Relaxed structures from a DFT study of the reaction O-H* + Zr(NMe2)4 → O-Zr(NMe2)3* + HNMe2 (first ligand exchange) on amorphous InGaZnO4 with 6.9 OH per nm²

They can include metastable forms, forms that only their symmetry keeps from distorting, and reference structures, such as a clean host or a free molecule. Many lattices were held, and may come from another functional. Learned potentials proposed many of the starting structures, and made any amorphous part.

A slab (8 C, 12 Ga, 38 H, 12 In, 4 N, 55 O, 12 Zn and 1 Zr atoms), relaxed in r2SCAN+rVV10 with the first 49 atoms held:
142
Lattice="10.829 0 0 0.3179 10.7511 0 0 0 32.5" pbc="T T F"
H 6.159 1.301 6.038
H 9.985 6.903 6
O 6.706 1.677 6.732
H 1.831 8.44 6.737
O 10.09 6.826 6.95
O 8.868 9.608 7.05
H 6.772 5.285 7.134
O 2.513 8.651 7.381
H 3.297 10.146 7.561
Zn 3.717 7.121 7.902
Zn 6.086 3.032 8.03
O 6.423 4.947 7.963
O 2.601 5.678 8.016
In 7.698 0.346 8.124
Zn 0.766 6.134 8.088
Ga 9.493 8.29 8.071
O 3.888 10.652 8.162
O 5.386 7.717 8.442
O 4.489 2.702 9.114
O 0.259 7.92 9.051
O 1.716 3.176 9.243
Zn 1.709 9.127 9.236
Ga 4.83 9.322 9.173
O 7.258 2.042 9.269
In 2.622 1.39 9.402
H 9.552 5.044 9.396
O 10.501 5.272 9.447
O 6.345 10.305 9.376
O 8.415 7.617 9.45
In 3.377 4.463 9.578
In 6.727 6.307 9.645
O 9.246 10.389 9.787
O 0.994 0.127 9.881
O 3.435 8.629 10.243
In 5.629 1.426 10.6
O 8.09 4.944 10.619
O 4.987 5.459 10.582
Ga 10.218 0.599 10.681
O 9.913 2.411 10.734
Zn 8.079 2.971 10.749
In 10.23 7.105 10.838
In 7.68 9.351 10.783
In 0.573 3.853 10.89
O 3.678 0.929 11.12
O 2.184 5.177 11.183
Zn 4.381 7.154 11.381
O 6.287 7.765 11.385
O 6.467 2.804 11.964
Zn 2.419 8.977 11.968
O 0.565 8.505 11.888
O 6.573 0.064 11.986
O 1.532 2.313 12.093
O 10.399 5.538 12.214
Zn 5.663 4.573 12.298
Ga 8.673 4.98 12.44
O 9.958 0.342 12.534
O 8.764 8.319 12.454
Ga 2.891 1.196 12.875
O 3.302 7.324 12.909
Ga 7.11 7.55 13.091
Ga 10.282 9.333 13.106
O 8.901 3.281 13.176
O 7.17 5.715 13.227
In 2.286 5.448 13.268
O 3.026 10.114 13.343
In 10.773 2.176 13.458
In 6.532 1.255 13.61
O 4.25 4.621 13.666
O 4.447 1.646 13.899
O 6.002 8.475 14.238
Zn 4.091 8.621 14.164
O 0.971 4.06 14.417
O 1.656 1.386 14.513
Ga 4.706 3.248 14.777
O 1.192 6.64 14.771
O 10.8 9.624 14.862
O 6.586 2.945 15.032
Ga 8.384 3.351 14.974
O 7.423 0.046 15.099
H 1.759 7.298 15.242
Zn 1.881 10.335 15.216
O 9.726 2.123 15.448
O 9.109 4.974 15.443
O 8.426 7.916 15.455
Ga 7.059 9.17 15.601
Ga 0.195 5.288 15.655
O 2.827 8.651 15.686
Zn 9.237 0.314 15.766
In 1.477 2.623 16.173
O 3.622 3.219 16.31
Zn 10.31 8.408 16.292
Ga 8.456 6.374 16.451
H 3.174 8.589 16.584
H 3.683 4.033 16.829
O 1.41 0.687 17.036
O 10.281 6.636 17.038
O 0.81 4.33 17.158
O 6.273 8.93 17.228
H 3.975 6.564 17.28
O 9.964 10.032 17.388
H 9.181 3.327 17.535
H 0.674 0.431 17.61
O 7.148 6.012 17.629
H 5.946 9.734 17.643
H 6.637 6.826 17.77
H 9.304 9.92 18.081
H 3.485 5.159 18.282
C 3.592 6.252 18.271
H 3.121 8.837 18.309
H 7.768 3.083 18.61
C 8.849 3.271 18.573
N 2.329 6.872 18.614
Zr 0.598 5.7 18.83
H 8.778 7.705 18.898
H 9.362 2.422 19.032
H 8.54 5.214 18.974
H 4.383 6.489 19.002
C 2.519 8.245 19.024
H 1.558 8.751 19.141
H 0.62 2.663 19.22
N 9.215 4.507 19.283
H 2.324 2.397 19.62
C 9.222 7.852 19.887
C 1.398 2.901 19.952
N 10.465 7.141 20.024
H 3.067 8.316 19.981
H 9.355 8.939 20.048
N 1.577 4.329 20.073
H 8.467 7.531 20.631
H 3.577 4.075 20.723
C 9.008 4.34 20.731
H 1.112 2.427 20.908
H 7.993 3.984 20.956
C 2.653 4.616 20.996
H 2.889 5.683 21.002
H 9.73 3.617 21.115
H 9.179 5.293 21.231
C 0.219 7.421 21.322
H 1.166 6.891 21.455
H 0.42 8.498 21.453
H 2.404 4.314 22.027
H 10.384 7.118 22.152

A slab (8 C, 12 Ga, 38 H, 12 In, 4 N, 55 O, 12 Zn and 1 Zr atoms), relaxed in r2SCAN+rVV10 with the first 49 atoms held:
142
Lattice="10.829 0 0 0.3179 10.7511 0 0 0 32.5" pbc="T T F"
H 6.159 1.301 6.038
H 9.985 6.903 6
O 6.706 1.677 6.732
H 1.831 8.44 6.737
O 10.09 6.826 6.95
O 8.868 9.608 7.05
H 6.772 5.285 7.134
O 2.513 8.651 7.381
H 3.297 10.146 7.561
Zn 3.717 7.121 7.902
Zn 6.086 3.032 8.03
O 6.423 4.947 7.963
O 2.601 5.678 8.016
In 7.698 0.346 8.124
Zn 0.766 6.134 8.088
Ga 9.493 8.29 8.071
O 3.888 10.652 8.162
O 5.386 7.717 8.442
O 4.489 2.702 9.114
O 0.259 7.92 9.051
O 1.716 3.176 9.243
Zn 1.709 9.127 9.236
Ga 4.83 9.322 9.173
O 7.258 2.042 9.269
In 2.622 1.39 9.402
H 9.552 5.044 9.396
O 10.501 5.272 9.447
O 6.345 10.305 9.376
O 8.415 7.617 9.45
In 3.377 4.463 9.578
In 6.727 6.307 9.645
O 9.246 10.389 9.787
O 0.994 0.127 9.881
O 3.435 8.629 10.243
In 5.629 1.426 10.6
O 8.09 4.944 10.619
O 4.987 5.459 10.582
Ga 10.218 0.599 10.681
O 9.913 2.411 10.734
Zn 8.079 2.971 10.749
In 10.23 7.105 10.838
In 7.68 9.351 10.783
In 0.573 3.853 10.89
O 3.678 0.929 11.12
O 2.184 5.177 11.183
Zn 4.381 7.154 11.381
O 6.287 7.765 11.385
O 6.467 2.804 11.964
Zn 2.419 8.977 11.968
O 0.554 8.519 11.884
O 6.563 0.057 11.985
O 1.542 2.333 12.11
O 10.397 5.539 12.206
Zn 5.663 4.561 12.293
Ga 8.675 4.981 12.438
O 9.96 0.34 12.54
O 8.756 8.313 12.495
Ga 2.894 1.198 12.891
O 3.315 7.328 12.908
Ga 7.09 7.545 13.064
Ga 10.286 9.332 13.13
O 8.91 3.302 13.202
O 7.173 5.714 13.226
In 2.316 5.428 13.267
O 3.028 10.115 13.336
In 10.764 2.179 13.454
In 6.533 1.233 13.621
O 4.294 4.644 13.698
O 4.448 1.675 13.911
Zn 4.081 8.629 14.177
O 5.999 8.374 14.269
O 0.943 4.074 14.434
O 1.624 1.356 14.513
O 1.225 6.632 14.686
Ga 4.762 3.268 14.817
O 10.742 9.56 14.912
O 6.628 2.877 15.039
Ga 8.412 3.388 15.008
O 7.75 10.698 15.049
H 1.714 7.312 15.188
Zn 1.852 10.312 15.254
H 5.879 5.94 15.374
O 9.725 2.123 15.465
O 9.068 5.04 15.526
Zn 9.211 0.307 15.742
Ga 0.167 5.358 15.651
Ga 6.911 9.18 15.681
O 2.915 8.724 15.771
O 8.213 7.901 16.019
In 1.413 2.625 16.146
O 6.16 5.639 16.25
O 3.597 3.269 16.305
Zn 10.111 8.399 16.415
Ga 7.912 6.146 16.524
H 3.5 8.895 16.526
H 3.693 4.122 16.75
O 10.693 6.715 17.024
O 5.639 9.451 16.965
O 1.394 0.705 17.062
H 2.692 6.185 17.118
O 0.662 4.269 17.159
H 5.545 10.388 17.165
O 9.908 10.112 17.429
H 0.618 0.469 17.592
H 7.899 3.679 18.14
H 4.18 5.889 18.066
C 3.131 6.213 18.118
H 9.221 10.113 18.102
H 9.995 2.506 18.22
N 8.306 5.745 18.399
H 3.118 7.25 18.456
H 6.482 4.644 18.586
H 2.375 4.424 18.729
Zr 10.722 5.541 18.737
H 1.159 8.387 18.695
C 7.56 4.521 18.752
N 2.327 5.392 19.042
H 6.693 7.04 18.959
H 8.311 7.779 18.988
C 7.753 6.862 19.193
C 10.106 2.469 19.308
H 10.878 1.716 19.545
H 9.157 2.092 19.73
C 0.804 8.383 19.73
N 10.451 3.769 19.84
H 7.733 4.258 19.803
H 11.014 9.286 19.862
N 10.881 7.18 20.017
H 7.83 6.65 20.266
C 2.843 5.468 20.413
H 1.68 8.503 20.393
H 3.922 5.27 20.455
H 2.654 6.467 20.81
H 2.324 4.741 21.038
C 10.562 3.689 21.283
C 10.322 7.237 21.348
H 9.684 8.128 21.477
H 0.456 2.912 21.586
H 9.697 6.363 21.56
H 10.902 4.634 21.716
H 9.601 3.429 21.762
H 0.272 7.286 22.131

A slab (8 C, 12 Ga, 38 H, 12 In, 4 N, 55 O, 12 Zn and 1 Zr atoms), relaxed in r2SCAN+rVV10 with the first 49 atoms held:
142
Lattice="10.829 0 0 0.3179 10.7511 0 0 0 32.5" pbc="T T F"
H 6.159 1.301 6.038
H 9.985 6.903 6
O 6.706 1.677 6.732
H 1.831 8.44 6.737
O 10.09 6.826 6.95
O 8.868 9.608 7.05
H 6.772 5.285 7.134
O 2.513 8.651 7.381
H 3.297 10.146 7.561
Zn 3.717 7.121 7.902
Zn 6.086 3.032 8.03
O 6.423 4.947 7.963
O 2.601 5.678 8.016
In 7.698 0.346 8.124
Zn 0.766 6.134 8.088
Ga 9.493 8.29 8.071
O 3.888 10.652 8.162
O 5.386 7.717 8.442
O 4.489 2.702 9.114
O 0.259 7.92 9.051
O 1.716 3.176 9.243
Zn 1.709 9.127 9.236
Ga 4.83 9.322 9.173
O 7.258 2.042 9.269
In 2.622 1.39 9.402
H 9.552 5.044 9.396
O 10.501 5.272 9.447
O 6.345 10.305 9.376
O 8.415 7.617 9.45
In 3.377 4.463 9.578
In 6.727 6.307 9.645
O 9.246 10.389 9.787
O 0.994 0.127 9.881
O 3.435 8.629 10.243
In 5.629 1.426 10.6
O 8.09 4.944 10.619
O 4.987 5.459 10.582
Ga 10.218 0.599 10.681
O 9.913 2.411 10.734
Zn 8.079 2.971 10.749
In 10.23 7.105 10.838
In 7.68 9.351 10.783
In 0.573 3.853 10.89
O 3.678 0.929 11.12
O 2.184 5.177 11.183
Zn 4.381 7.154 11.381
O 6.287 7.765 11.385
O 6.467 2.804 11.964
Zn 2.419 8.977 11.968
O 0.554 8.532 11.86
O 6.544 0.048 11.994
O 1.515 2.364 12.157
O 10.411 5.525 12.199
Zn 5.667 4.557 12.279
Ga 8.683 4.991 12.427
O 9.956 0.317 12.54
O 8.762 8.3 12.49
Ga 2.877 1.21 12.885
O 3.333 7.356 12.922
Ga 7.092 7.54 13.062
Ga 10.299 9.305 13.142
O 8.943 3.302 13.165
O 7.171 5.706 13.208
In 2.328 5.475 13.254
O 3.023 10.134 13.321
In 10.732 2.117 13.488
In 6.459 1.182 13.656
O 4.296 4.683 13.681
O 4.401 1.719 13.925
Zn 4.098 8.675 14.184
O 6.015 8.365 14.28
O 0.993 6.745 14.431
O 1.598 1.364 14.531
O 1.125 4.136 14.58
Ga 4.764 3.325 14.808
Ga 8.35 3.396 14.932
O 10.737 9.566 14.925
O 6.594 2.881 15.004
H 1.506 7.365 14.981
O 7.682 10.671 15.102
Zn 1.823 10.335 15.293
O 9.054 5.057 15.387
H 5.921 6.01 15.368
O 9.604 2.107 15.456
Ga 10.94 5.399 15.53
Ga 6.941 9.107 15.732
Zn 9.155 0.271 15.779
O 2.941 8.803 15.766
O 8.302 7.863 16.012
In 1.634 2.65 16.166
O 6.203 5.664 16.226
O 3.67 3.305 16.345
Zn 10.194 8.341 16.448
Ga 7.966 6.117 16.523
H 3.501 8.993 16.535
H 10.204 3.343 16.879
H 3.708 4.115 16.88
O 10.868 6.619 16.954
O 1.453 0.751 17.08
O 0.152 3.891 17.099
O 5.718 9.244 17.077
H 2.577 6.952 17.223
H 4.036 5.966 17.417
O 9.915 10.052 17.428
H 5.648 8.39 17.521
H 0.727 0.576 17.693
H 8.216 3.522 17.872
C 3.139 6.349 17.939
H 9.246 10.021 18.12
N 8.436 5.59 18.32
H 6.721 4.301 18.416
N 2.308 5.291 18.49
C 7.81 4.275 18.56
H 3.526 7.032 18.723
H 1.356 8.346 18.667
H 9.969 2.329 18.844
Zr 0.196 5.556 18.785
H 4.027 4.111 18.938
H 6.724 6.604 19.125
H 8.243 7.546 19.11
C 7.818 6.549 19.254
C 3.092 4.471 19.402
H 8.024 3.936 19.579
H 2.525 3.594 19.721
C 0.924 8.425 19.67
H 0.293 9.33 19.683
C 10.346 2.52 19.852
H 0.371 1.84 20.022
N 10.733 3.899 20.02
N 10.994 7.237 20.014
H 3.399 5.027 20.307
H 8.005 6.249 20.292
H 1.753 8.598 20.375
H 9.557 2.219 20.563
C 10.358 7.405 21.301
H 9.644 8.246 21.295
C 0.402 4.111 21.371
H 0.834 5.113 21.483
H 1.197 3.391 21.624
H 9.807 6.507 21.594
H 10.438 4.001 22.129
H 0.265 7.617 22.095

A slab (8 C, 12 Ga, 38 H, 12 In, 4 N, 55 O, 12 Zn and 1 Zr atoms), relaxed in r2SCAN+rVV10 with the first 49 atoms held:
142
Lattice="10.829 0 0 0.3179 10.7511 0 0 0 32.5" pbc="T T F"
H 6.159 1.301 6.038
H 9.985 6.903 6
O 6.706 1.677 6.732
H 1.831 8.44 6.737
O 10.09 6.826 6.95
O 8.868 9.608 7.05
H 6.772 5.285 7.134
O 2.513 8.651 7.381
H 3.297 10.146 7.561
Zn 3.717 7.121 7.902
Zn 6.086 3.032 8.03
O 6.423 4.947 7.963
O 2.601 5.678 8.016
In 7.698 0.346 8.124
Zn 0.766 6.134 8.088
Ga 9.493 8.29 8.071
O 3.888 10.652 8.162
O 5.386 7.717 8.442
O 4.489 2.702 9.114
O 0.259 7.92 9.051
O 1.716 3.176 9.243
Zn 1.709 9.127 9.236
Ga 4.83 9.322 9.173
O 7.258 2.042 9.269
In 2.622 1.39 9.402
H 9.552 5.044 9.396
O 10.501 5.272 9.447
O 6.345 10.305 9.376
O 8.415 7.617 9.45
In 3.377 4.463 9.578
In 6.727 6.307 9.645
O 9.246 10.389 9.787
O 0.994 0.127 9.881
O 3.435 8.629 10.243
In 5.629 1.426 10.6
O 8.09 4.944 10.619
O 4.987 5.459 10.582
Ga 10.218 0.599 10.681
O 9.913 2.411 10.734
Zn 8.079 2.971 10.749
In 10.23 7.105 10.838
In 7.68 9.351 10.783
In 0.573 3.853 10.89
O 3.678 0.929 11.12
O 2.184 5.177 11.183
Zn 4.381 7.154 11.381
O 6.287 7.765 11.385
O 6.467 2.804 11.964
Zn 2.419 8.977 11.968
O 0.553 8.52 11.884
O 6.561 0.056 11.985
O 1.54 2.333 12.11
O 10.398 5.539 12.206
Zn 5.663 4.562 12.294
Ga 8.675 4.981 12.438
O 9.958 0.34 12.54
O 8.754 8.312 12.496
Ga 2.892 1.198 12.89
O 3.317 7.329 12.908
Ga 7.088 7.544 13.063
Ga 10.285 9.332 13.13
O 8.908 3.301 13.2
O 7.171 5.713 13.223
In 2.318 5.427 13.267
O 3.027 10.116 13.336
In 10.761 2.179 13.454
In 6.531 1.233 13.62
O 4.292 4.642 13.698
O 4.446 1.673 13.911
Zn 4.08 8.63 14.179
O 6 8.365 14.276
O 0.944 4.074 14.437
O 1.62 1.356 14.513
O 1.225 6.631 14.681
Ga 4.757 3.265 14.816
O 10.737 9.561 14.912
O 6.625 2.879 15.038
Ga 8.408 3.392 15.006
O 7.746 10.696 15.049
H 1.712 7.313 15.184
Zn 1.847 10.312 15.253
H 5.879 5.961 15.393
O 9.72 2.127 15.468
O 9.067 5.048 15.51
Ga 0.164 5.36 15.648
Zn 9.206 0.31 15.74
Ga 6.906 9.181 15.687
O 2.911 8.725 15.769
In 1.407 2.624 16.147
O 8.208 7.911 16.052
O 3.592 3.269 16.305
O 6.168 5.645 16.26
Zn 10.111 8.405 16.422
Ga 7.922 6.147 16.53
H 3.495 8.899 16.524
H 3.688 4.122 16.749
O 10.692 6.716 17.018
O 5.62 9.464 16.954
O 1.389 0.703 17.061
H 2.689 6.202 17.092
H 5.526 10.403 17.149
O 0.652 4.267 17.161
O 9.907 10.12 17.43
H 0.614 0.467 17.593
H 8.017 3.615 18.047
H 4.188 5.889 18.019
C 3.143 6.222 18.086
H 9.213 10.115 18.098
H 10.075 2.475 18.293
N 8.322 5.686 18.392
H 3.144 7.259 18.427
H 6.545 4.497 18.492
H 2.387 4.438 18.712
C 7.624 4.417 18.68
Zr 10.732 5.544 18.737
H 1.179 8.381 18.66
N 2.343 5.408 19.02
H 6.652 6.875 19.012
H 8.232 7.691 19.066
C 7.721 6.74 19.234
C 10.202 2.464 19.379
H 0.177 1.746 19.619
H 7.786 4.122 19.724
C 0.822 8.394 19.694
H 9.275 2.06 19.823
H 11.04 9.304 19.813
N 10.506 3.788 19.88
N 10.887 7.201 19.995
H 7.813 6.486 20.298
H 3.953 5.298 20.418
C 2.872 5.489 20.387
H 1.697 8.514 20.358
H 2.68 6.487 20.784
H 2.363 4.759 21.016
C 10.632 3.742 21.323
C 10.327 7.282 21.325
H 9.689 8.175 21.438
H 0.556 2.998 21.637
H 9.703 6.412 21.552
H 10.94 4.708 21.733
H 9.686 3.455 21.817
H 0.277 7.344 22.106

A slab (8 C, 12 Ga, 38 H, 12 In, 4 N, 55 O, 12 Zn and 1 Zr atoms), relaxed in r2SCAN+rVV10 with the first 49 atoms held:
142
Lattice="10.829 0 0 0.3179 10.7511 0 0 0 32.5" pbc="T T F"
H 6.159 1.301 6.038
H 9.985 6.903 6
O 6.706 1.677 6.732
H 1.832 8.44 6.737
O 10.09 6.826 6.95
O 8.868 9.608 7.05
H 6.772 5.285 7.134
O 2.513 8.651 7.381
H 3.297 10.146 7.561
Zn 3.717 7.121 7.902
Zn 6.086 3.032 8.03
O 6.423 4.947 7.963
O 2.601 5.678 8.016
In 7.698 0.346 8.124
Zn 0.766 6.134 8.088
Ga 9.493 8.29 8.071
O 3.888 10.652 8.162
O 5.386 7.717 8.442
O 4.489 2.702 9.114
O 0.259 7.92 9.051
O 1.716 3.176 9.243
Zn 1.709 9.127 9.236
Ga 4.83 9.322 9.173
O 7.258 2.042 9.269
In 2.622 1.39 9.402
H 9.552 5.044 9.396
O 10.501 5.272 9.447
O 6.345 10.305 9.376
O 8.415 7.617 9.45
In 3.377 4.463 9.578
In 6.727 6.307 9.645
O 9.246 10.39 9.787
O 0.994 0.127 9.881
O 3.435 8.628 10.243
In 5.629 1.426 10.6
O 8.09 4.944 10.619
O 4.987 5.459 10.582
Ga 10.218 0.599 10.681
O 9.913 2.411 10.734
Zn 8.079 2.971 10.749
In 10.23 7.105 10.838
In 7.68 9.351 10.783
In 0.573 3.853 10.89
O 3.678 0.929 11.12
O 2.184 5.177 11.183
Zn 4.381 7.154 11.381
O 6.286 7.765 11.385
O 6.467 2.804 11.964
Zn 2.419 8.978 11.968
O 0.555 8.516 11.885
O 6.562 0.055 11.993
O 1.53 2.354 12.124
O 10.405 5.543 12.212
Zn 5.664 4.56 12.301
Ga 8.677 4.992 12.438
O 9.954 0.339 12.533
O 8.75 8.31 12.505
Ga 2.887 1.194 12.87
O 3.322 7.328 12.911
Ga 7.079 7.539 13.069
Ga 10.284 9.334 13.121
O 8.91 3.305 13.173
O 7.165 5.708 13.221
In 2.319 5.437 13.271
O 3.056 10.111 13.314
In 10.749 2.173 13.471
In 6.519 1.223 13.638
O 4.289 4.644 13.715
O 4.437 1.672 13.893
Zn 4.094 8.635 14.171
O 6.014 8.338 14.314
O 1.629 1.335 14.474
O 1.009 4.076 14.511
O 1.232 6.653 14.694
Ga 4.743 3.248 14.808
O 10.739 9.604 14.894
O 6.611 2.919 15.033
Ga 8.399 3.405 14.977
O 7.671 10.694 15.109
H 1.742 7.329 15.181
Zn 1.849 10.317 15.248
O 9.676 2.108 15.419
O 9.095 5.041 15.438
Zn 9.148 0.312 15.75
Ga 0.174 5.383 15.671
H 6.035 5.966 15.838
O 2.916 8.76 15.756
Ga 6.86 9.165 15.768
In 1.619 2.597 16.104
O 8.212 8.042 16.308
O 3.699 3.192 16.36
H 2.858 5.666 16.444
Zn 10.2 8.482 16.419
H 3.53 8.999 16.474
O 6.497 5.781 16.666
Ga 8.491 6.249 16.76
H 4.137 6.797 16.837
O 10.407 6.684 16.935
O 5.479 9.382 16.954
O 1.444 0.726 17.058
H 3.911 3.886 17.055
O 0.644 4.148 17.141
C 3.366 6.159 17.287
O 10.032 10.204 17.442
H 0.617 0.529 17.527
H 7.549 3.523 17.595
H 5.582 8.743 17.678
H 2.634 6.831 17.761
H 9.306 3.601 17.873
H 1.005 4.58 17.921
H 9.352 10.156 18.121
N 3.955 5.224 18.243
C 8.328 3.877 18.284
N 8.21 5.335 18.496
Zr 5.956 5.777 18.753
H 2.526 3.74 18.863
H 7.818 8.387 19.034
H 5.634 2.794 19.212
H 8.194 3.353 19.238
C 2.994 4.682 19.194
H 2.188 5.408 19.399
H 10.144 5.453 19.364
H 6.655 9.663 19.406
N 5.885 7.695 19.493
C 9.104 5.722 19.588
H 9.08 6.802 19.748
C 6.971 8.644 19.678
H 4.292 9.078 19.724
H 3.872 7.385 20.044
H 3.478 4.465 20.148
C 4.663 8.136 20.153
C 5.738 3.09 20.263
N 5.923 4.52 20.39
H 8.804 5.222 20.519
H 6.58 2.521 20.69
H 7.318 8.666 20.723
H 4.826 2.752 20.784
H 4.825 8.296 21.231
C 6.004 4.929 21.776
H 6.146 6.011 21.853
H 6.843 4.441 22.299
H 5.087 4.667 22.331

A slab (8 C, 12 Ga, 38 H, 12 In, 4 N, 55 O, 12 Zn and 1 Zr atoms), relaxed in r2SCAN+rVV10 with the first 49 atoms held:
142
Lattice="10.829 0 0 0.3179 10.7511 0 0 0 32.5" pbc="T T F"
H 6.159 1.301 6.038
H 9.985 6.903 6
O 6.706 1.677 6.732
H 1.831 8.44 6.737
O 10.09 6.826 6.95
O 8.868 9.608 7.05
H 6.772 5.285 7.134
O 2.513 8.651 7.381
H 3.297 10.146 7.561
Zn 3.717 7.121 7.902
Zn 6.086 3.032 8.03
O 6.423 4.947 7.963
O 2.601 5.678 8.016
In 7.698 0.346 8.124
Zn 0.766 6.134 8.088
Ga 9.493 8.29 8.071
O 3.888 10.652 8.162
O 5.386 7.717 8.442
O 4.489 2.702 9.114
O 0.259 7.92 9.051
O 1.716 3.176 9.243
Zn 1.709 9.127 9.236
Ga 4.83 9.322 9.173
O 7.258 2.042 9.269
In 2.622 1.39 9.402
H 9.552 5.044 9.396
O 10.501 5.272 9.447
O 6.345 10.305 9.376
O 8.415 7.617 9.45
In 3.377 4.463 9.578
In 6.727 6.307 9.645
O 9.246 10.389 9.787
O 0.994 0.127 9.881
O 3.435 8.629 10.243
In 5.629 1.426 10.6
O 8.09 4.944 10.619
O 4.987 5.459 10.582
Ga 10.218 0.599 10.681
O 9.913 2.411 10.734
Zn 8.079 2.971 10.749
In 10.23 7.105 10.838
In 7.68 9.351 10.783
In 0.573 3.853 10.89
O 3.678 0.929 11.12
O 2.184 5.177 11.183
Zn 4.381 7.154 11.381
O 6.287 7.765 11.385
O 6.467 2.804 11.964
Zn 2.419 8.977 11.968
O 0.558 8.514 11.881
O 6.575 0.066 11.98
O 1.53 2.359 12.13
O 10.402 5.543 12.22
Zn 5.666 4.567 12.299
Ga 8.677 4.978 12.442
O 9.952 0.351 12.533
O 8.759 8.31 12.486
Ga 2.886 1.186 12.869
O 3.303 7.32 12.901
Ga 7.094 7.536 13.071
Ga 10.281 9.343 13.103
O 8.906 3.318 13.235
O 7.18 5.707 13.246
In 2.313 5.426 13.29
O 3.051 10.099 13.329
In 10.752 2.189 13.487
In 6.55 1.267 13.604
O 4.284 4.627 13.691
O 4.448 1.643 13.88
O 6.003 8.39 14.249
Zn 4.091 8.606 14.168
O 1.632 1.323 14.469
O 0.982 4.061 14.539
Ga 4.712 3.228 14.787
O 1.389 6.559 14.87
O 10.794 9.602 14.861
O 6.593 2.944 15.022
O 7.412 0.004 15.053
Ga 8.396 3.386 15.053
Zn 1.898 10.288 15.224
H 1.894 7.265 15.328
O 9.702 2.094 15.455
Zn 9.21 0.281 15.72
O 9.126 4.936 15.683
Ga 6.905 9.21 15.653
Ga 0.213 5.35 15.778
H 6.222 5.557 15.801
O 2.924 8.691 15.766
O 8.28 8.041 15.955
In 1.616 2.569 16.107
O 3.67 3.188 16.323
Zn 10.264 8.459 16.35
H 3.504 8.86 16.526
O 6.604 5.672 16.679
Ga 8.461 6.365 16.748
O 5.58 9.467 16.897
O 1.503 0.678 17.049
O 10.392 6.696 16.955
H 5.405 10.404 17.029
H 3.964 3.845 17.073
H 4.255 6.532 17.073
H 6.886 1.189 17.154
O 0.801 4.149 17.25
O 10.066 10.156 17.409
H 0.69 0.442 17.524
H 2.658 5.878 17.501
H 5.423 1.9 17.841
H 10.865 3.921 17.791
H 9.155 2.197 17.892
C 3.674 6.066 17.872
C 6.47 1.656 18.061
H 9.405 10.12 18.108
N 4.314 4.823 18.307
N 7.204 2.848 18.432
H 6.351 7.652 18.416
Zr 6.418 4.713 18.658
N 8.008 6.334 18.698
H 3.579 6.791 18.697
C 8.584 2.563 18.762
H 7.865 8.464 18.77
H 6.484 0.909 18.873
H 2.518 3.882 18.92
C 7.268 7.57 19.009
H 9.083 3.462 19.148
C 3.503 4.148 19.326
H 9.79 5.391 19.351
H 8.662 1.797 19.553
C 9.14 6.225 19.623
H 9.766 7.125 19.581
H 3.994 3.229 19.661
H 7.02 7.61 20.075
H 3.338 4.783 20.207
N 6.268 4.799 20.733
H 8.78 6.084 20.65
H 5.028 6.505 20.723
H 7.418 3.094 21.174
C 5.548 5.845 21.426
C 6.883 3.898 21.684
H 6.212 6.474 22.044
H 4.787 5.427 22.107
H 6.129 3.434 22.342
H 7.599 4.419 22.344
